Simulation summary

Compound	Symmetry	Case	Theory	Result
(001) WUC2 surface	No. 62	11.0 Å slab	GGA-PBEsol	specific surface energy 3.42 J/m^2
TiAgIn	C2/m	(100) surface, 14.3 Å film	PBEsol+SOC	density of states within about 0.2 eV of the Fermi energy 0.850 states/eV per atom; max. atomic spin moment ms 0.714 Bohr magnetons; maximum magnitude of the site-projected orbital moment 0.008 Bohr magnetons